| Formula | System | Theory | Hirshfeld partial charge on cobalt [e] | Hirshfeld charge on the Cp ligand [e] | Hirshfeld charge on the 2-butyne ligand [e] | Hirshfeld atomic spin population of cobalt | Hirshfeld spin on Cp | Hirshfeld spin population on the 2-butyne ligand |
|---|---|---|---|---|---|---|---|---|
| gaseous CoCp(C2Me2)⁺ | quartet, cation of: (2-butyne)(cyclopentadienyl)cobalt | ωB97X-D3(BJ) | 0.41 | 0.19 | 0.39 | 2.52 | 0.40 | 0.08 |